DFT results

## Ti7AlN8 (Fm-3m, no. 225), H_i defect
r2SCAN results
single-atom hydrogen binding energy in the host: -2.23 eV
relaxation volume of one H interstitial: 3.0 Å3
total magnetic moment of the cell with one extra H atom relative to the pristine cell: 0.00 μB

## Si9Se2 (P-4m2)
HSE06 results
computed electronic band gap: 0.81 eV

## NiN4O6 (010) surface (Pc, no. 7)
r²SCAN+U+rVV10 results
specific surface energy: 0.85 J/m2

## Pd6YNaB (F-43m, no. 216)
r2SCAN results
ρ: 9.06 g cm⁻³
energy above the lowest-energy combination of other phases: -32 meV atom⁻¹
cohesive energy (E_coh): 4.61 eV atom⁻¹
DOS at EF: 0.18 per eV per atom